DFT results

C₃GeSi₂ (#156) | DFT (PBE) | theoretical energy band gap 1.3 eV
Ge₂O₈SiZr (#65), (001) biaxial strain, ε_∥ = +1.6%, ε_⊥ = 0 | DFT (PBEsol) | average nearest-neighbor distance ⟨d_NN⟩ 1.878 angstrom | shortest Ge–X distance (X in the first shell) 1.922 angstrom | distance from Ge to its farthest first-shell neighbor 1.943 angstrom
Al₂AsGaP₂ (#156) | DFT (PBEsol) | theoretical energy band gap 1.4 eV
Al₂GaN₄Y (#111) | GW (G0W0 from PBE) | theoretical energy band gap 3.0 eV
BiCo₄In (#187), P = 6 GPa | DFT (PBEsol) | net spin moment 0.5 Bohr magnetons per atom
Co₄HfSi₄Zr (#12), biaxially strained by -2.4% in the (001) plane | DFT (PBE) | atomic volume 13 Å³ per atom
hexagonal MnSb | DFT (PBE) | crystallographic density D_x 7.269 g/cm³ | average nearest-neighbor distance ⟨d_NN⟩ 2.741 angstrom | lattice parameter along the a axis 4.082 angstrom | cell parameter along the c axis 5.593 angstrom | average of the 8 shortest interatomic distances from the Mn site 2.755 angstrom [observed: density = 6.9 g/cm³, a = 4.128, c = 5.789 Å (NiAs type (B8), at about 50 at.% Sb, X-ray diffraction)]
AgAl₂SbSn₂ (#187), fixed SbAgSn₂In₂ cell | DFT (PBE) | average nearest-neighbor distance ⟨d_NN⟩ 3.046 angstrom | average of the 11 shortest interatomic distances from the Al site 3.301 angstrom